DFT results

Formula; System; Method; Remark; Result
the reaction Rh(CH3)(CO)2* + H* → Rh(CO)2* + CH4* on Rh(100); -; rev-vdW-DF2; "this method missed its lab check; the saddle is only one stage's, and another may be higher; DFT didn't follow the whole path"; activation barrier from the separately adsorbed reactants 0.51 eV
reaction MoI₄* + SiH₃* → MoI₃* + SiH₃I* on tetragonal MoSi₂(110) with a mixed Mo/Si termination; -; r²SCAN+rVV10//rev-vdW-DF2; "the same calculation in rev-vdW-DF2 missed its lab check; the top lies below the separated reactants or products"; activation barrier from the separately adsorbed reactants 0.45 eV
surface reaction MoO₂Br₂(ads) + Zn(ads) → MoO₂Br(ads) + ZnBr(ads) on Mo(110) bearing 14.3 preadsorbed Zn per nm²; slab cell with a surface area of 1.12 nm²; r²SCAN+rVV10//rev-vdW-DF2; "the same calculation in rev-vdW-DF2 missed its lab check on clean surfaces' barriers; the top lies below the separated reactants or products"; activation barrier from the separately adsorbed reactants -0.02 eV
the reaction Co(CH2CHCH2)(CO)3* + O* → Co(CH2CHCH2)(CO)2* + CO2* on Co(0001); -; optB88-vdW//rev-vdW-DF2; "the same calculation in rev-vdW-DF2 missed its lab check; a ligand is bound by another atom than usual; the saddle is only one stage's, and another may be higher; DFT didn't follow the whole path"; activation barrier from the separately adsorbed reactants 1.43 eV
reaction RuCl* + H* → Ru* + HCl* on Al/Ru-terminated RuAl(110); -; optB88-vdW//rev-vdW-DF2; "the same calculation in rev-vdW-DF2 missed its lab check; the path's real top is probably higher; probably too high; only an estimate, as no saddle converged"; activation barrier from the separately adsorbed reactants 2.35 eV
WO₂Cl₂_ads + H_ads → WO₂Cl_ads + HCl_ads on the Si-terminated tetragonal WSi₂(112) surface pre-covered by 7.2 hydrogen atoms per square nanometre; slab cell with a surface area of 1.24 nm²; r²SCAN+rVV10//rev-vdW-DF2; "the same calculation in rev-vdW-DF2 missed its lab check on clean surfaces' barriers; the layer rearranges into a higher form than its reference, and a lower one may exist"; "activation barrier from the separately adsorbed reactants 1.83 eV; energy of the transition state less that on the clean surface, both relative to the gas 0.28 eV"
reaction Ir(EtCp)(chd)* + O* → Ir(cyclo[C(CH2CH2)CHCHCHCH])(chd)* + OH* on Ir(100); chd: 1,3-cyclohexadiene; RPBE//rev-vdW-DF2; an adsorbed state has a lower form, perhaps behind a barrier; activation barrier from the separately adsorbed reactants 1.78 eV
reaction Ru(cod)(CO)3* + O* → Ru(CO)3* + cyclo[CH(O)CH2CH2CHCHCH2CH2CH]* on Ru(0001) precovered with 7.5 O per nm²; 1.59 nm² cell, cod: 1,5-cyclooctadiene; RPBE//rev-vdW-DF2; "a ligand is bound by another atom than usual; the barrier may be far too high, as the path may not begin at the reactant's lowest pose; the path's real top is probably higher; only an estimate, as no saddle converged"; activation barrier from the separately adsorbed reactants 3.11 eV